Calculated properties

According to PBEsol, a nanosheet of HfSSe [C2/m] (thickness of 2 layers) has an ionization potential of 5.77 eV.
According to SCAN, a zinc dopant on a gallium site in Al₂GaInO₆ [R3] (1 out of 4) has a net spin moment of the cell of 1 μB and a largest spin moment on one atom of 0.096 μB.
At the LDA level, a nanosheet of Sc₄SeTe₅ [Cm] (1-layer slab) shows an ionization potential of 5.65 eV.
At the rev-vdW-DF2 level, a (100)-oriented MnP-type IrSi surface [Pnma] (5.5-Å-thick slab) shows a theoretical band gap of 0.00 eV.
At the PBEsol level, Co₂Ni₂PdPt₃ [Amm2] shows a net moment of 0.82 μB per atom.
At the PBEsol level, a (001)-oriented B20 OsSi surface (7.2-Å-thick slab) shows a work function of 4.94 eV.
At the r2SCAN level, a (100)-oriented TiW₂ surface [C2/m] (15.7-Å-thick slab) shows a theoretical band gap of 0.00 eV.
At the PBE level, Cl₃KSr [P4/mbm] shows an energy of formation of -2.27 eV per atom.
According to PBE, GeSc2Te4 [I-4m2] has a volume of 29.2 Å³ per atom.
According to PBE, a thin (112̄0)-oriented layer of CaPbTe₂ (film thickness ~9 Å, {110}-oriented with respect to the parent cubic axes) has an ionization potential of 4.68 eV.
According to CHGNet 0.3.0 (machine-learned potential), a (100)-oriented rutile O₂Sn surface (7.2-Å-thick slab) has a surface energy of 0.94 J/m².
According to PET-OMat-S (machine-learned potential), GeSSe₃Sn [P1] has an energy of formation of -0.30 eV per atom.
According to r2SCAN, a (110)-oriented AlCuTi₂ surface [Pmmm] (4.6-Å-thick slab) (remark: doubtful: the cells may differ in a second way, such as a distortion that only some of them made, so their differences needn't come from the stated change) has a work function of 4.60 eV.
According to PBEsol, a neutral zinc vacancy defect in STe₃Zn₄ [P4̄3m] (32-atom supercell) (remark: doubtful: the moment doesn't fit the electron count, so bands are partly filled on this k-mesh) has a net spin moment of the cell of 0.880 μB and a largest spin moment on one atom of 0.089 μB.
According to r2SCAN, a neutral nitrogen vacancy defect (next to 5 Nb and 1 Ta) in N₄Nb₃Ta [Imm2] (32-atom supercell) has a mean outward shift of the defect site's first shell of neighbours of -0.010 Å and a largest shift of a host atom of 0.026 Å.
At the PBE+D3(BJ) level, a nanosheet of In₂S₃ [R3̄m] (1-layer slab) shows an ionization potential of 6.86 eV.